- CaRhIn [Pnma], r2SCAN-optimized geometry with lattice parameters b < a < c: HSE06 + Boltzmann transport with a constant mean free path (remark: the same calculation in r2SCAN missed its lab check) single-band carrier concentration at 295 K from the absolute value of the mean RH 2.11 ×10²² cm⁻³, μ_Hall/ℓ (T = 295 K, MFP ℓ in nm) 2.00 cm2/V·s
- first intermediate in the aqueous oxidation of the Si-Si bond of SiH2(OH)-Si(GeH3)3 (a cluster model of SiGe) by H2O2, 3 further explicit waters, etchant at 1 mol/L, multistep oxidation; at this point: adduct: B3LYP-D4/C-PCM Si(central)–Si(leaving) bond length 2.380 Å
- Si, B_Si–Al_Si pair, ground-state structure at each charge state q: DD-r2SCAN minimum principal component of the elastic dipole tensor, charge state -1, Fermi level at the valence band maximum (positive for expansion) -10.9 eV, intermediate principal double-force moment of the defect (elastic dipole, positive = expansive), charge -1, Fermi level at the top of the valence band -5.5 eV, largest principal value of the elastic dipole tensor in charge state -1 with the Fermi level at the VBM (positive for lattice expansion) -5.5 eV
- isolated Ar⁰–Ga⁰ atom pair, zero of energy at infinitely separated atoms, lowest electronic state obtained: scalar-relativistic MP2 (remark: not checked against measurements) E_int at R = 1.4 Å 19.22 eV, E_int at R = 1.5 Å 13.20 eV, E_int at R = 1.6 Å 9.159 eV, E_int at R = 1.8 Å 4.565 eV, E_int at R = 2 Å 2.356 eV, E_int at R = 2.2 Å 1.227 eV
- CCHC(O)CHCCHC adsorbed on the Ru (0001) facet: r2SCAN+rVV10//rev-vdW-DF2 (remark: the same calculation in rev-vdW-DF2 missed its lab check) ΔE_form with CH4, H2O and H2 gases as the energy reference 7.28 eV
- reaction Ti(CH3CH(CH3)O)4(NH2)* + H* → Ti(CH3CH(CH3)O)3(NH2)* + CH3CH(CH3)OH* on N/Ti-terminated TiN(100): rev-vdW-DF2 (remark: this method puts whole depositions too far uphill) surface reaction energy ΔE, each adsorbate in its own cell 0.32 eV
- fourth transition state in the aqueous cleavage of the Si-N bond of SiF3-N(SiH3)2 (a cluster model of silicon nitride) by HO2⁻ (keeping its O-O bond), 3 further explicit waters, etchant at 1 mol/L, associative path; at this point: Si-N breaks: ωB97M-V/SMD//B3LYP-D4 Wiberg bond order (WBO) of the silicon–nitrogen bond to the leaving group 0.16, intrinsic atomic orbital (IAO) charge on the Si center 1.95 e, intrinsic atomic orbital (IAO) charge of the departing nitrogen -1.13 e
- amorphous SiO2 with 4.1 OH per nm², dichlorobis(cyclopentadienyl)hafnium adsorbed on a full inhibitor layer of acetic acid (bound by AcOH + OH* → C2H3O2* + H2O; 3.4 per nm²), 1.45 nm² cell: rev-vdW-DF2//r2SCAN+rVV10 (remark: not checked against measurements; one patch of a glass that a learned potential made; the slab has a lower form) molecular ΔE_ads (negative for binding) -0.84 eV
- homogeneous gas-phase protolytic reaction between BCl3 and CH3OH producing BCl2OCH3 and HCl: ωB97X-D3(BJ) singlet TS entropy relative to isolated reactants (T = 298 K, p = 1 bar) -154.8 J/(mol K), ZPVE term in the enthalpy barrier for the singlet channel with respect to infinitely separated reactants -5.5 kJ/mol
- Li2ZnSi [P63/mmc], after r2SCAN structural relaxation: LAK + Boltzmann transport with a constant mean free path (remark: the same calculation in r2SCAN missed its lab check; so anisotropic that a polycrystal's value can lie far from the mean) single-band carrier concentration at 295 K from the absolute value of the mean RH 0.930 ×10²² cm⁻³, μ_Hall/ℓ (T = 295 K, MFP ℓ in nm) 1.35 cm2/V·s
- anatase (TiO2), B_O: r2SCAN with HSE06 band edges q_max (stable charge states) 5 e, minimum stable charge state 0.00 e
- fcc Ir(100) with a flat, clean surface, 118 Å² surface cell: PBEsol + Boltzmann transport (remark: the same calculation in r2SCAN missed its lab check) 1 - p (0 for a specular surface) 0.263, (ρ − ρ_bulk)·d per surface of a thick film 1.93 μΩ cm nm, diffuse scattering fraction 1 - p before relaxation (0 for specular scattering) 0.283, resistivity increase due to surface scattering times film thickness, per surface, for thick films with specularity set to zero 7.34 μΩ cm nm
- alpha-SnO, Si_i: DD-RSH-CAM (remark: this charge state isn't settled) dNN(Si–O) at q = +3 1.71 Å, dNN(Si–O) at q = +1 1.71 Å, dNN(Si–O) at q = 0 1.67 Å
- TiSi2 [Fddd], isolated 1.07 nm thick (001) slab, a < b < c setting, 5 atomic planes, ordered F adatoms on the top face, coverage 5.1 nm⁻²: r²SCAN perpendicular offset Δz of F above the highest-lying atom of the film 1.80 Å, d_min(F_ads–Ti) 1.80 Å
- (10-10)-oriented β-phase Si3N4, starting from a bare surface, with 4.5 adsorbed Cl per square nanometer, lateral cell area of 1.32 nm²: r2SCAN+rVV10 (remark: a rebuilt layer, which a real surface needn't reach) number of back bonds broken in the simulation cell 3
- gas-phase dissociative ionization e⁻ + Ni(NMe2)2 → Ni(NMe2) + NMe2⁺ + 2 e⁻: B2GP-PLYP-D3(BJ)//ωB97X-D3(BJ) (remark: not checked against measurements; a ground state's spin is unsure; spin-contaminated; an electronic state is unsure; the ion is taken intact, though it has a lower isomer) thermochemical threshold at 0 K 12.11 eV
- gas-phase ion-pair formation e⁻ + MoO2Cl(OMe) → MoO2Cl⁻ + OCH3⁺ (rearranged) + e⁻: B2GP-PLYP-D3(BJ)//ωB97X-D3(BJ) (remark: not checked against measurements; a ground state's spin is unsure) thermochemical threshold at 0 K 9.25 eV
- reaction [B(HO2)(OH)3]⁻ + H2O2 ⇌ [B(HO2)2(OH)2]⁻ + H2O in aqueous solution, ligand, in any protonation state: peroxide: r2SCAN-D4/SMD//B3LYP-D4 with 12 explicit outer waters (remark: not checked against measurements, and ωB97M-V/SMD's mean absolute error on binding constants is 1.8 log units) log K at 25 °C 3.4
- dissociation of adsorbed CH3CCHCCH3 into adsorbed CH3CCHCCH2 and H on the Al/Ir-terminated IrAl(110) surface: optB88-vdW//rev-vdW-DF2 (remark: not checked against measurements) surface reaction energy ΔE, each adsorbate in its own cell 0.42 eV
- underdense amorphous InGaZnO4 of density 5.24 g/cm³, Zn atom (neighbours O at 1.96, 1.99, 2.03 and 2.05 Å; nearest metal In at 3.16 Å; 2.34 Å from the defect) at an O vacancy (charge +2; the missing O was bonded to 2 In and 2 Zn; nearest metals Zn at 2.3 Å, In at 2.5 Å, Zn at 3.1 Å, Ga at 3.3 Å and In at 3.3 Å): HSE06 ΔSCF on r2SCAN geometries (remark: not checked against measurements; a learned potential made the glass; without the cell's charged background, about 0.2 eV higher per unit of positive charge) Zn 2p core-level shift (CLS) from the mean Zn binding energy in the pristine film 0.71 eV
- a-SiBCN (8 at.% H, Si28B24N54C8H10 supercell), reaction Si-C + HF → Si-F + H-C of one molecule with one Si-C bond, at one Si–C bond (1.82 Å) chosen for its low-lying transition state, where the attacked Si has 3 N and 1 C neighbors and the leaving C has 1 B and 2 Si, at 106° and 133° to the bond: r2SCAN+rVV10 (remark: the glass is a bond-switching model; other bonds change too; this glass's gap and easiest reactions may be those of defects; the attacked bond doesn't fully break; counted from a lower form of the glass) zero-point vibrational energy (ZPVE) correction to the saddle-point energy relative to the free molecule and the gas-free glass -0.01 eV, ZPVE contribution to the reaction energy ΔEr (w.r.t. the gas-phase reactant and guest-free glass) 0.09 eV
- antipolar orthorhombic (Pbca) HfO2 with Gd on 6.25% of the cation sites and Nb on 6.25% of the cation sites, stress-free, one quasi-random Hf28Gd2Nb2O64 cell: PBEsol (remark: not checked against measurements) smallest pseudocubic lattice constant 5.008 Å, median of the three pseudocubic lattice parameters 5.062 Å, pseudocubic long-axis length 5.227 Å
- ZnI → Zn + I (gas phase): PBE0-D3(BJ)//ωB97X-D3(BJ) (remark: not checked against measurements) bond strength (BDE, 0 K) 1.21 eV
- reaction Al(acac)I2* → AlI2* + acac* on Al-terminated θ-CuAl2(001), acac: acetylacetonate: harmonic transition-state theory on rev-vdW-DF2 (remark: this method missed its lab check on barriers; an adsorbate has partly split; DFT didn't follow the whole path) log₁₀ of the forward rate constant kf (s⁻¹) at 200 °C 3.0, log₁₀ of the forward rate constant kf (s⁻¹) at 300 °C 4.8, log₁₀ of the forward rate constant kf (s⁻¹) at 400 °C 6.0